DFT results

Electrons in antiperovskite Li3OBr (Pm-3m) was studied in r2SCAN+SOC, where its maximum power factor divided by relaxation time at room temperature equals 11 ×10¹⁰ W/(m K² s), its maximum power factor divided by relaxation time at 600 K equals 33 ×10¹⁰ W/(m K² s) and its maximum power factor divided by relaxation time at 900 K equals 66 ×10¹⁰ W/(m K² s).

Within r2SCAN+U, CaFeF₅ (P2₁/c, #14) (T/K = 300) is found to have a third-order anharmonic force in classically sampled thermal configurations as a percent of the harmonic force of 20, a percent of heat-carrying phonon scattering due to four-phonon processes of 24 and a percentage contribution of tunneling to thermal conductivity of 43.